DFT (r2SCAN) run on Tl2Fe3S4 (Ibam) finished: formation energy = -0.5 eV per atom
r2SCAN+U run on vanadium trioxide (V2O3) (C2/m) finished: largest atomic moment = 1.58 μB, magnetisation = 0.00 T, lead of parallel spins over the best other order = -24 meV per magnetic atom [experimental value: V2O3 (monoclinic): ordered moment 1.2 μB (for V, low-temperature phase)]
r2SCAN+rVV10 run on Y4As2Te3 (P-3m1) finished: formation energy = -1.6 eV per atom
DFT (r2SCAN) run on Cs2Rb7Br9 (Amm2) finished: net magnetic moment = 0.0 μB per atom
r2SCAN+rVV10 run on Ba2LaGaS5 (Ima2) finished: energy to give off solid S = 1.77 eV per S atom, mass that the first step gives off as S = 3.0 %
DFT (r2SCAN) run on CaCd2 (P6/mmm) finished: volume = 26 Å³ per atom
r2SCAN+rVV10 run on ZrVTe (P4/nmm) finished: density = 6.57 g/cm³, energy above competing phases = 204 meV/atom, cohesive energy = 4.99 eV/atom, states at Fermi level = 0.30 per eV per atom
DFT (r2SCAN) run on NbBe2 (P63/mmc) finished: net magnetic moment = 0.0 μB per atom
DFT-PBE run on ZnV2O6 (C2/m) finished: density = 3.61 g/cm³, energy above competing phases = 20 meV/atom, cohesive energy = 5.53 eV/atom [experimental value: ZnV2O6 (C2): density 4.38 g/cm³ (single crystal, X-ray density)]
r2SCAN+U run on CdNi2F9 (P3) finished: largest atomic moment = 2.16 μB, magnetisation = 0.24 T
r2SCAN+U run on KAgCrF6 (P2/m) finished: largest atomic moment = 2.37 μB, magnetisation = 0.00 T, lead of parallel spins over the best other order = -34 meV per magnetic atom
G0W0 with the Wannier-Mott model (from r2SCAN) run on Mg2IrH5 (Cmcm) (remark: with the Wannier-Mott model standing in for that equation) finished: calculated optical gap by G0W0 and the Bethe-Salpeter equation = 1.45 eV